Compound & Space group & System & Theory & Remark & Result \\
\hline
AgSe & Pnma & on the lattice of AgTe & PBE & - & hole effective mass (harmonic mean over directions) 0.880 m_0 \\
tetragonal ordered CaTi0.5Zr0.5O3 & P4/mmm, tetragonal & at 2 GPa & mBJ & doubtful & hole effective mass (harmonic mean over directions) 1.574 m_0 \\
tetragonal silver indium disulfide & I-42d, tetragonal & on the lattice of AgInSe2 & PBE & doubtful: the gap is so narrow that the bands may be inverted & hole effective mass (harmonic mean over directions) 0.168 m_0 \\
monoclinic ScAlSi2O7 & C2, monoclinic & - & GLLB-SC & doubtful & hole effective mass (harmonic mean over directions) 2.847 m_0 \\
AlB5N6 & Cm & - & LDA & doubtful & hole effective mass (harmonic mean over directions) 1.103 m_0 \\
alpha-disodium disulfide & - & -2% uniaxial strain along [1-100] & PBE & - & hole effective mass (harmonic mean over directions) 1.053 m_0; strain energy per atom 1.419 meV atom⁻¹; uniaxial stress (tension positive) -0.855 GPa \\
hexagonal lithium zinc antimonide & P6_3mc, hexagonal & - & LDA & - & hole effective mass (harmonic mean over directions) 0.134 m_0 \\
rhombohedral NaCuI2 & R-3m, rhombohedral & - & PBEsol & - & hole effective mass (harmonic mean over directions) 0.957 m_0 \\
trigonal CaCd2As2 & P-3m1, trigonal & -1.5% biaxial strain in the (0001) plane, other dimensions held & PBEsol+D3 & - & hole effective mass (harmonic mean over directions) 0.102 m_0; strain energy per atom 5.243 meV atom⁻¹; avg. in-plane stress (+ = tension) -2.576 GPa \\
monoclinic Sc3YGa2N6 & Cm, monoclinic & - & PBEsol & - & hole effective mass (harmonic mean over directions) 0.848 m_0 \\
orthorhombic BaPbZr2O6 & Pmm2, orthorhombic & +3% uniaxial strain along [001] & LDA & doubtful & hole effective mass (harmonic mean over directions) 0.969 m_0; uniaxial stress (tension positive) 3.973 GPa \\
trigonal ordered AlP0.25As0.25Sb0.5 & P3m1, trigonal & - & PBEsol & doubtful: the gap is so narrow that the bands may be inverted & hole effective mass (harmonic mean over directions) 0.259 m_0 \\
Pb2BiNbO6 & Pmm2 & - & LDA & doubtful & hole effective mass (harmonic mean over directions) 1.348 m_0 \\
TiSi2O6 & C2 & - & rev-vdW-DF2 & - & hole effective mass (harmonic mean over directions) 2.694 m_0 \\
trigonal PbZnNCl & P3m1, trigonal & - & rev-vdW-DF2 & - & hole effective mass (harmonic mean over directions) 1.153 m_0 \\
rhombohedral Ga2AlB3N6 & R3, rhombohedral & at 3 GPa & LDA & - & hole effective mass (harmonic mean over directions) 1.130 m_0 \\